DFT results

Within r2SCAN+rVV10, glassy Ta2O5-Ga2O3-TiO2 (molar ratio 42.6:21.3:36.1) (remark: a learned potential made the glass; this method failed its lab check; its conductivities tend to be low) is found to have an Allen-Feldman thermal conductivity at 300 K of 0.754 W/mK and a thermal diffusivity D at T = 300 K of 0.323 mm²/s.
glassy SiO2-Al2O3 (molar ratio 79.5:20.5) was studied in r2SCAN with HSE06's shift (remark: a learned potential made the glass), where its calculated Tauc gap equals 6.348 eV and its refractive index at 633 nm equals 1.500.
Within r2SCAN+rVV10, glassy SiO2-CaO-P2O5-Al2O3 (molar ratio 66.7:20.3:9.6:3.4) (remark: a learned potential made the glass; this method failed its lab check; its conductivities tend to be low) is found to have an Allen-Feldman thermal conductivity at 300 K of 0.780 W/mK and a thermal diffusivity D at T = 300 K of 0.426 mm²/s.
Within r2SCAN+rVV10, glassy Ge47Se34Ga19 (remark: a learned potential made the glass) is found to have a harmonic heat capacity at 500 K of 0.329 J g⁻¹ K⁻¹ and a harmonic heat capacity at 600 K of 0.331 J g⁻¹ K⁻¹.
Within r2SCAN+rVV10, amorphous Ge25Sb20Se55 (remark: a learned potential made the glass; this method failed its lab check; its conductivities tend to be low) is found to have an Allen-Feldman thermal conductivity at 300 K of 0.156 W/mK and a thermal diffusivity D at T = 300 K of 0.116 mm²/s.
Within r2SCAN+rVV10, glassy TiO2-GeO2 (33 mol% GeO2, balance TiO2) (remark: a learned potential made the glass) is found to have a high-frequency dielectric constant ε_∞ of 4.20 and an ε(0) of 15.9.
Within r2SCAN+rVV10, glassy Si0.91Al0.09O0.22N1.16 (remark: a learned potential made the glass) is found to have a mass density ρ_m of 2.960 g/cm^3, a modulus of elasticity of 219.750 GPa, a mean cation coordination number of 4.047, an average bond length of 1.744 Å and an energy of formation of -1.339 eV atom⁻¹.
Within r²SCAN, C substituting for O in glassy In40O60 (mean over sites) (remark: the same calculation in HSE06 failed its lab check; a learned potential made the glass; only 3 of 6 sites gave a value) is found to have a trap level E_t − E_v (0/-1) of 2.31 eV and a trap level E_t − E_v (0/-2) of 2.10 eV.
Within r2SCAN+rVV10, amorphous Ge14Te73Se13 (remark: a learned potential made the glass) is found to have a dens. of 5.40 g/cm^3.
melt-quenched amorphous Au10Ir40W50 was studied in r²SCAN (remark: a learned potential made the glass; some cells are partly ordered; this method failed its lab check), where its total thermal conductivity k (600 K) equals 10.1 W/mK.
glassy Ge43S40Te17 was studied in r2SCAN+rVV10 (remark: a learned potential made the glass; this method failed its lab check; its conductivities tend to be low), where its κ_AF(100 K) equals 0.158 W/mK, its κ_AF(150 K) equals 0.172 W/mK, its κ_AF(200 K) equals 0.179 W/mK, its κ_AF(250 K) equals 0.183 W/mK, its κ_AF(400 K) equals 0.187 W/mK and its κ_AF(500 K) equals 0.188 W/mK.
Within r²SCAN, melt-quenched amorphous Co75Hf19Ga6 (remark: a learned potential made the glass) is found to have a harmonic heat capacity at 100 K of 0.184 J g⁻¹ K⁻¹, a harmonic heat capacity at 150 K of 0.236 J g⁻¹ K⁻¹, a harmonic heat capacity at 200 K of 0.262 J g⁻¹ K⁻¹, a harmonic heat capacity at 250 K of 0.275 J g⁻¹ K⁻¹, a harmonic heat capacity at 300 K of 0.283 J g⁻¹ K⁻¹ and a harmonic heat capacity at 400 K of 0.291 J g⁻¹ K⁻¹.